Relaxed structures from a DFT study of these cases:
- the reaction Mg(SCH3)* + CH3SH(g) → Mg(SCH3)2* + H* (on O) at a top Mg atom (originally bonded to 5 O) on bare MgO(100)
- the reaction Mg(SCH3)2* + 2 H* (on O) → Mg vacancy holding 2 H + Mg(SCH3)2(g) at a top Mg atom (originally bonded to 5 O) on bare MgO(100)
- the reaction Mg* + 2 CH3SH(g) → Mg vacancy holding 2 H + Mg(SCH3)2(g) at a top Mg atom (originally bonded to 5 O) on bare MgO(100)
- the etch reaction MgO(s) + 2 CH3SH(g) → Mg(SCH3)2(g) + H2O(g) of bulk MgO (Fm-3m)
- a top Mg atom (originally bonded to 5 O) carrying 1 SCH3 (the surface has 1 H on its O atoms) on bare MgO(100)
- a top Mg atom (originally bonded to 5 O) carrying 2 SCH3 (the surface has 2 H on its O atoms) on bare MgO(100)

They can include metastable forms and reference structures, such as a clean host or a free molecule. Learned potentials proposed many of the starting structures, and made any amorphous part.

A slab (C2H8Mg48O48S2), relaxed in r2SCAN+rVV10 with the first 32 atoms held:
108
Lattice="11.8655 0 0 0 11.8655 0 0 0 25" pbc="T T F"
O 1.464 1.476 6
O 4.431 1.476 6
O 7.397 1.476 6
O 10.364 1.476 6
Mg 2.948 2.96 6.04
Mg 5.915 2.96 6.04
Mg 8.881 2.96 6.04
Mg 11.847 2.96 6.04
O 1.464 4.442 6
O 4.431 4.442 6
O 7.397 4.442 6
O 10.364 4.442 6
Mg 2.948 5.926 6.04
Mg 5.915 5.926 6.04
Mg 8.881 5.926 6.04
Mg 11.847 5.926 6.04
O 1.464 7.408 6
O 4.431 7.408 6
O 7.397 7.408 6
O 10.364 7.408 6
Mg 2.948 8.892 6.04
Mg 5.915 8.892 6.04
Mg 8.881 8.892 6.04
Mg 11.847 8.892 6.04
O 1.464 10.375 6
O 4.431 10.375 6
O 7.397 10.375 6
O 10.364 10.375 6
Mg 2.948 11.859 6.04
Mg 5.915 11.859 6.04
Mg 8.881 11.859 6.04
Mg 11.847 11.859 6.04
O 8.873 0.002 8.133
Mg 1.473 1.474 8.115
Mg 7.355 1.512 8.11
Mg 10.37 1.468 8.112
O 5.932 2.96 8.058
O 11.831 2.959 8.11
Mg 1.472 4.446 8.112
Mg 7.355 4.407 8.111
Mg 10.369 4.451 8.112
O 2.954 5.927 8.125
O 5.927 5.918 8.145
O 8.871 5.916 8.135
O 11.838 5.937 8.107
Mg 1.47 7.407 8.115
Mg 4.42 7.405 8.111
Mg 7.398 7.406 8.116
Mg 10.376 7.417 8.105
O 2.946 8.892 8.113
O 5.917 8.891 8.115
O 8.886 8.891 8.117
O 11.851 8.893 8.113
Mg 1.471 10.377 8.115
Mg 4.42 10.378 8.11
Mg 7.399 10.376 8.114
Mg 10.377 10.366 8.104
O 11.84 11.848 8.109
O 2.954 11.858 8.127
O 5.929 11.863 8.14
Mg 4.458 1.528 8.187
O 2.941 2.959 8.159
O 8.861 2.959 8.168
Mg 4.456 4.391 8.187
O 1.417 1.452 10.196
O 10.377 1.462 10.231
Mg 9.007 2.959 10.212
Mg 11.846 2.962 10.196
O 1.414 4.471 10.183
O 10.374 4.456 10.231
Mg 2.925 5.933 10.215
Mg 11.863 5.931 10.192
Mg 5.859 5.991 10.186
Mg 8.96 6.01 10.193
O 1.465 7.416 10.234
O 4.425 7.432 10.228
O 7.403 7.418 10.238
O 10.382 7.428 10.232
Mg 2.948 8.892 10.197
Mg 5.913 8.891 10.194
Mg 8.881 8.891 10.195
Mg 11.864 8.892 10.198
O 1.466 10.371 10.237
O 4.427 10.352 10.23
O 7.404 10.365 10.238
O 10.384 10.355 10.231
Mg 5.863 11.79 10.177
Mg 8.963 11.772 10.189
Mg 2.932 11.853 10.218
Mg 11.864 11.853 10.188
O 7.521 1.345 10.32
O 4.431 1.402 10.289
Mg 2.761 2.964 10.311
O 4.417 4.513 10.301
O 7.516 4.571 10.331
H 7.314 1.587 11.253
Mg 5.125 2.958 11.323
H 7.319 4.312 11.263
H 2.105 0.792 12.819
S 7.129 2.942 12.77
S 3.174 2.972 12.86
H 3.871 0.624 12.968
C 3.002 1.204 13.289
H 2.899 1.092 14.368
C 6.581 2.987 14.509
H 5.495 3.063 14.536
H 6.909 2.077 15.005
H 7.031 3.848 14.999

A slab (C2H8Mg48O48S2), relaxed in r2SCAN+rVV10 with the first 32 atoms held:
108
Lattice="11.8655 0 0 0 11.8655 0 0 0 25" pbc="T T F"
O 1.464 1.476 6
O 4.431 1.476 6
O 7.397 1.476 6
O 10.364 1.476 6
Mg 2.948 2.96 6.04
Mg 5.915 2.96 6.04
Mg 8.881 2.96 6.04
Mg 11.847 2.96 6.04
O 1.464 4.442 6
O 4.431 4.442 6
O 7.397 4.442 6
O 10.364 4.442 6
Mg 2.948 5.926 6.04
Mg 5.915 5.926 6.04
Mg 8.881 5.926 6.04
Mg 11.847 5.926 6.04
O 1.464 7.408 6
O 4.431 7.408 6
O 7.397 7.408 6
O 10.364 7.408 6
Mg 2.948 8.892 6.04
Mg 5.915 8.892 6.04
Mg 8.881 8.892 6.04
Mg 11.847 8.892 6.04
O 1.464 10.375 6
O 4.431 10.375 6
O 7.397 10.375 6
O 10.364 10.375 6
Mg 2.948 11.859 6.04
Mg 5.915 11.859 6.04
Mg 8.881 11.859 6.04
Mg 11.847 11.859 6.04
Mg 1.469 1.465 8.111
Mg 10.361 1.465 8.11
O 2.955 2.972 8.145
O 5.914 2.977 8.058
O 8.875 2.975 8.141
O 11.847 2.962 8.115
Mg 1.467 4.443 8.116
Mg 4.467 4.399 8.114
Mg 7.362 4.4 8.107
Mg 10.363 4.444 8.115
O 2.957 5.917 8.134
O 8.871 5.918 8.134
O 11.847 5.931 8.118
Mg 1.457 7.421 8.105
Mg 4.422 7.414 8.112
Mg 7.405 7.415 8.112
Mg 10.372 7.422 8.104
O 2.936 8.883 8.107
O 5.915 8.876 8.11
O 8.891 8.885 8.109
O 11.846 8.896 8.113
Mg 1.466 10.381 8.115
Mg 4.427 10.382 8.112
Mg 7.4 10.384 8.115
Mg 10.362 10.382 8.115
O 2.946 11.864 8.125
O 8.882 11.864 8.127
O 11.846 11.856 8.113
Mg 4.483 1.501 8.187
Mg 7.346 1.502 8.187
O 5.916 5.906 8.168
O 5.914 11.851 8.16
O 1.442 1.47 10.229
O 10.388 1.472 10.23
Mg 2.883 2.905 10.187
Mg 8.95 2.907 10.178
Mg 11.848 2.958 10.194
O 1.454 4.448 10.239
O 10.373 4.449 10.238
Mg 11.847 5.926 10.195
Mg 2.863 6.005 10.192
Mg 8.967 6.009 10.19
Mg 5.914 6.052 10.212
O 1.446 7.427 10.232
O 4.417 7.419 10.231
O 7.411 7.422 10.232
O 10.383 7.429 10.232
Mg 2.942 8.908 10.192
Mg 5.911 8.891 10.196
Mg 8.886 8.909 10.189
Mg 11.847 8.909 10.198
O 4.402 10.325 10.183
O 7.422 10.327 10.196
O 1.457 10.376 10.234
O 10.368 10.376 10.237
Mg 2.941 11.835 10.214
Mg 8.886 11.842 10.218
Mg 11.847 11.859 10.197
O 4.36 1.462 10.301
O 7.473 1.476 10.288
O 4.3 4.56 10.322
O 7.526 4.568 10.328
Mg 5.909 11.671 10.31
H 4.585 4.358 11.246
Mg 5.917 2.17 11.321
H 7.304 4.363 11.266
S 5.949 4.173 12.769
S 5.894 0.218 12.857
H 8.069 11.001 12.862
H 8.244 0.905 12.962
C 7.657 0.048 13.303
H 7.759 11.843 14.386
H 5.774 2.527 14.515
C 5.755 3.616 14.493
H 4.805 3.977 14.879
H 6.568 4.023 15.09

A slab (C2H8Mg48O48S2), relaxed in r2SCAN+rVV10 with the first 32 atoms held:
108
Lattice="11.8655 0 0 0 11.8655 0 0 0 25" pbc="T T F"
O 1.464 1.476 6
O 4.431 1.476 6
O 7.397 1.476 6
O 10.364 1.476 6
Mg 2.948 2.96 6.04
Mg 5.915 2.96 6.04
Mg 8.881 2.96 6.04
Mg 11.847 2.96 6.04
O 1.464 4.442 6
O 4.431 4.442 6
O 7.397 4.442 6
O 10.364 4.442 6
Mg 2.948 5.926 6.04
Mg 5.915 5.926 6.04
Mg 8.881 5.926 6.04
Mg 11.847 5.926 6.04
O 1.464 7.408 6
O 4.431 7.408 6
O 7.397 7.408 6
O 10.364 7.408 6
Mg 2.948 8.892 6.04
Mg 5.915 8.892 6.04
Mg 8.881 8.892 6.04
Mg 11.847 8.892 6.04
O 1.464 10.375 6
O 4.431 10.375 6
O 7.397 10.375 6
O 10.364 10.375 6
Mg 2.948 11.859 6.04
Mg 5.915 11.859 6.04
Mg 8.881 11.859 6.04
Mg 11.847 11.859 6.04
Mg 1.468 1.465 8.11
Mg 10.36 1.465 8.111
O 2.953 2.974 8.141
O 5.915 2.977 8.059
O 8.873 2.972 8.145
O 11.847 2.962 8.115
Mg 1.466 4.444 8.114
Mg 4.467 4.4 8.109
Mg 7.361 4.399 8.112
Mg 10.362 4.443 8.116
O 2.957 5.918 8.133
O 8.871 5.916 8.135
O 11.847 5.931 8.117
Mg 1.456 7.422 8.104
Mg 4.423 7.415 8.112
Mg 7.406 7.414 8.112
Mg 10.372 7.421 8.105
O 2.937 8.885 8.109
O 5.914 8.876 8.11
O 8.893 8.883 8.107
O 11.848 8.896 8.113
Mg 1.467 10.382 8.115
Mg 4.429 10.384 8.115
Mg 7.401 10.382 8.112
Mg 10.362 10.381 8.115
O 2.947 11.864 8.127
O 8.882 11.864 8.125
O 11.848 11.856 8.113
Mg 4.483 1.503 8.187
Mg 7.346 1.501 8.188
O 5.914 5.906 8.167
O 5.914 11.851 8.159
O 1.442 1.472 10.23
O 10.387 1.47 10.228
Mg 2.88 2.908 10.178
Mg 8.946 2.904 10.186
Mg 11.847 2.958 10.194
O 1.455 4.449 10.237
O 10.374 4.447 10.239
Mg 11.847 5.926 10.195
Mg 2.862 6.008 10.19
Mg 8.965 6.005 10.192
Mg 5.913 6.052 10.212
O 1.445 7.429 10.232
O 4.417 7.422 10.232
O 7.411 7.419 10.231
O 10.383 7.427 10.232
Mg 2.943 8.909 10.189
Mg 5.917 8.891 10.196
Mg 8.886 8.908 10.192
Mg 11.847 8.909 10.198
O 4.406 10.327 10.196
O 7.426 10.325 10.183
O 1.46 10.376 10.236
O 10.371 10.375 10.234
Mg 2.943 11.84 10.218
Mg 8.887 11.836 10.215
Mg 11.847 11.859 10.197
O 4.357 1.476 10.288
O 7.468 1.463 10.302
O 4.302 4.567 10.323
O 7.528 4.56 10.327
Mg 5.919 11.672 10.311
Mg 5.912 2.172 11.322
H 4.534 4.363 11.26
H 7.253 4.36 11.255
H 3.557 0.784 12.814
S 5.879 4.176 12.77
S 5.939 0.22 12.858
H 3.824 10.906 13.045
C 4.18 0.036 13.314
H 4.058 0.163 14.39
H 6.023 2.527 14.515
C 5.978 3.615 14.501
H 5.101 3.967 15.04
H 6.873 4.031 14.958

A slab (C2H8Mg48O48S2), relaxed in r2SCAN+rVV10 with the first 32 atoms held:
108
Lattice="11.8655 0 0 0 11.8655 0 0 0 25" pbc="T T F"
O 1.464 1.476 6
O 4.431 1.476 6
O 7.397 1.476 6
O 10.364 1.476 6
Mg 2.948 2.96 6.04
Mg 5.915 2.96 6.04
Mg 8.881 2.96 6.04
Mg 11.847 2.96 6.04
O 1.464 4.442 6
O 4.431 4.442 6
O 7.397 4.442 6
O 10.364 4.442 6
Mg 2.948 5.926 6.04
Mg 5.915 5.926 6.04
Mg 8.881 5.926 6.04
Mg 11.847 5.926 6.04
O 1.464 7.408 6
O 4.431 7.408 6
O 7.397 7.408 6
O 10.364 7.408 6
Mg 2.948 8.892 6.04
Mg 5.915 8.892 6.04
Mg 8.881 8.892 6.04
Mg 11.847 8.892 6.04
O 1.464 10.375 6
O 4.431 10.375 6
O 7.397 10.375 6
O 10.364 10.375 6
Mg 2.948 11.859 6.04
Mg 5.915 11.859 6.04
Mg 8.881 11.859 6.04
Mg 11.847 11.859 6.04
O 2.951 0.005 8.131
O 5.907 0.002 8.145
Mg 1.464 1.476 8.122
Mg 4.437 1.465 8.093
Mg 7.391 1.461 8.139
Mg 10.367 1.468 8.11
O 2.952 2.952 8.126
O 5.916 2.96 8.149
O 8.875 2.967 8.128
O 11.847 2.959 8.119
Mg 10.365 4.442 8.122
Mg 1.461 4.451 8.109
Mg 4.438 4.457 8.14
Mg 7.391 4.454 8.093
O 2.944 5.926 8.118
O 5.922 5.915 8.145
O 8.877 5.912 8.13
O 11.843 5.926 8.115
Mg 1.465 7.412 8.117
Mg 4.432 7.411 8.12
Mg 7.388 7.403 8.132
Mg 10.368 7.415 8.109
O 2.94 8.897 8.109
O 5.914 8.892 8.113
O 8.888 8.887 8.109
O 11.847 8.892 8.113
Mg 1.461 10.369 8.109
Mg 4.44 10.381 8.132
Mg 7.397 10.373 8.119
Mg 10.363 10.371 8.116
O 8.886 11.857 8.117
O 11.851 11.858 8.115
O 1.461 1.478 10.241
O 7.406 1.482 10.212
O 10.379 1.461 10.23
Mg 8.945 2.892 10.203
Mg 2.884 3.027 10.197
Mg 5.916 2.959 10.224
Mg 11.848 2.959 10.202
O 4.425 4.433 10.216
O 10.367 4.44 10.239
O 1.45 4.457 10.229
Mg 2.938 5.945 10.208
Mg 11.854 5.931 10.201
Mg 8.934 5.981 10.2
O 1.457 7.411 10.23
O 4.395 7.447 10.212
O 7.41 7.408 10.205
O 10.377 7.415 10.228
Mg 2.942 8.892 10.194
Mg 5.914 8.892 10.197
Mg 8.886 8.889 10.195
Mg 11.846 8.891 10.199
O 7.432 10.338 10.214
O 1.451 10.368 10.227
O 4.419 10.377 10.209
O 10.37 10.372 10.23
Mg 2.894 11.803 10.205
Mg 8.892 11.839 10.205
Mg 11.84 11.851 10.2
O 4.335 1.538 10.271
O 7.49 4.379 10.293
Mg 5.821 6.039 10.382
Mg 6.007 11.747 10.377
H 4.679 1.345 11.263
H 7.168 4.595 11.289
H 3.057 0.487 12.819
S 5.505 0.668 12.758
S 6.326 5.322 12.772
H 8.746 5.763 12.839
H 3.839 10.749 12.87
H 7.797 7.263 12.972
C 3.904 11.78 13.22
C 7.841 6.215 13.269
H 3.795 11.787 14.304
H 7.953 6.158 14.351
